[AM05] AlAsO4 (Fd-3m): heat of formation = -1.48 eV atom⁻¹ [measured: AlAsO4 (P3121): formation enthalpy = -1431.1 kJ/mol (298.15 K)]
[DFT-LDA] CaTl2O2 (R-3m): heat of formation = -1.78 eV atom⁻¹
[SevenNet-l3i5 (machine-learned potential)] Al6GaSb3As4 (R3m): heat of formation = -0.31 eV atom⁻¹
[PET-OMAD-S (machine-learned potential)] Ga3P2As (Imm2): heat of formation = -0.37 eV atom⁻¹
[RPA@r²SCAN] β-SrGeP2O8: heat of formation = -2.55 eV atom⁻¹
[DFT-LDA] TiHfTaSe6 (P3m1) (remark: doubtful: it includes the strain energy of another functional's geometry): heat of formation = -1.06 eV atom⁻¹
[HSE06 hybrid DFT] HgZn3S2Se2 (Cmm2): heat of formation = -0.74 eV atom⁻¹
[RPA@r²SCAN] Ta2V3Mn (R-3m): heat of formation = -0.25 eV atom⁻¹
[r²SCAN+D3(BJ)] ScBiO3 (C2/m): heat of formation = -2.58 eV atom⁻¹
[DFT-LDA] Cd2Ge (Fm-3m): heat of formation = 0.11 eV atom⁻¹
[rev-vdW-DF2] Au6LiAg (Cmmm) (remark: doubtful: it includes the strain energy of another functional's geometry): heat of formation = -0.19 eV atom⁻¹
[HSE06 hybrid DFT] HfPt2S6 (C2/m) (remark: doubtful: it includes the strain energy of another functional's geometry): heat of formation = -0.84 eV atom⁻¹